[a mean-field microkinetic model on r²SCAN+rVV10//rev-vdW-DF2 (worse than guessing on published processes)] thermal ALD of Ir on Ir(111) from IrCl(CO)3, then H2O, doses: 10 Pa for 2 s then 100 Pa for 10 s, with 5 s purges (remark: this model missed its lab check; the model has no sink for the precursor's carbon, so any that stays limits growth; unlimited, CVD-like growth from an endless supply of gas): net Ir gain per ALD cycle at a substrate temperature of 400 °C = 200 atoms/nm²
[a mean-field microkinetic model on rev-vdW-DF2 (worse than guessing on published processes)] IrSi deposition on the Si-terminated (011) face of IrSi (indexed with b < a < c) by thermal ALD with successive exposures to IrF6 and SiH3CH3, doses: 10 Pa for 2 s then 100 Pa for 10 s, with 5 s purges (remark: this model missed its lab check; depends on steps whose barriers are unknown; some by-products' volatility is assumed; saturation is unsure, as dense layers rebuild the surface; by-products leave only because the model's crowding weakens their binding; self-limited growth, off the film's composition): net Ir gain per ALD cycle at a substrate temperature of 100 °C = 2.0 atoms/nm², net Si gain per ALD cycle at a substrate temperature of 100 °C = 0.00 atoms/nm², net Ir gain per ALD cycle at a substrate temperature of 200 °C = 2.8 atoms/nm², net Si gain per ALD cycle at a substrate temperature of 200 °C = 0.12 atoms/nm²